First-principles data

Compound, Case, Method, Result
Ca-doped rocksalt ZnO with 8.33% of the cation sites substituted, "fully relaxed, single Zn₄₄Ca₄O₄₈ SQS", r2SCAN+rVV10, average Bader charge of Zn 1.33 e; average Bader charge of Ca 1.52 e; average Bader charge of O -1.34 e
polar orthorhombic HfO₂ (space group 29) with cation-site Zn at 9.38% and compensating O vacancies on 4.69% of the O sublattice, "fully relaxed, single Hf₂₉Zn₃O₆₁ SQS", r2SCAN+rVV10, average Bader charge of Zn 1.37 e; average Bader charge of Hf 2.72 e; average Bader charge of O -1.36 e
rock salt ZnO with Mg on 58.3% of the cation sites, "stress-free, one quasi-random Mg28Zn20O48 cell", r2SCAN+rVV10, average Bader charge of Zn 1.32 e; average Bader charge of Mg 1.75 e; average Bader charge of O -1.57 e
Cd-doped rocksalt ZnO with 4.17% of the cation sites substituted, "fully relaxed, single Zn₄₆Cd₂O₄₈ SQS", r2SCAN+rVV10, average Bader charge of Zn 1.33 e; average Bader charge of Cd 1.27 e; average Bader charge of O -1.33 e
wurtzite-structure Zn₀.₆₇Mg₀.₃₃O with 4.17% cation-site occupancy by scandium and 2.08% charge-compensating metal-site vacancies, "fully relaxed, single Zn₂₉Mg₁₆Sc₂O₄₈ SQS", r2SCAN+rVV10, average Bader charge of Zn 1.28 e; average Bader charge of Mg 1.74 e; average Bader charge of Sc 2.04 e; average Bader charge of O -1.44 e
zinc-blende-type ZnO alloyed with Mg at a cation fraction of 50%, "fully relaxed, single Zn₂₄Mg₂₄O₄₈ SQS", r2SCAN+rVV10, average Bader charge of Zn 1.26 e; average Bader charge of Mg 1.73 e; average Bader charge of O -1.49 e
zinc-blende-type ZnO alloyed with Cd at a cation fraction of 25%, "fully relaxed, single Zn₃₆Cd₁₂O₄₈ SQS", r2SCAN+rVV10, average Bader charge of Zn 1.28 e; average Bader charge of Cd 1.20 e; average Bader charge of O -1.26 e
Zn-doped tetragonal (P42/nmc) Hf₀.₅Zr₀.₅O₂ with Zn on 3.12% of cation sites and compensating vacancies on 1.56% of O sites, "fully relaxed, single Zr₁₆Hf₁₅ZnO₆₃ SQS", r2SCAN+rVV10, average Bader charge of Zn 1.36 e; average Bader charge of Hf 2.73 e; average Bader charge of Zr 2.70 e; average Bader charge of O -1.36 e